Within PET-OMat-S (machine-learned potential), ordered In0.125Ga0.875P0.75As0.25 [Cm, #8] is found to have a bulk modulus B of 68 GPa.
C4N4Nb5Zr3 [P1, #1] was studied in r2SCAN+SOC, where its density of states N(E) averaged over approximately E_F ± 0.4 eV equals 0.304 states/eV per atom.
Within HISS, the (110) surface of K3NbSe2Te2 [Fmm2] (12.1 Å film) (remark: doubtful: it includes the strain energy of another functional's geometry) is found to have a surface formation energy of 0.18 J/m^2.
Within r²SCAN, Ga5Al2As5Sb2 [Cm] is found to have a cell parameter a of 7.119 Å, a unit cell dimension b of 4.110 Å and a unit-cell parameter c of 23.63 Å.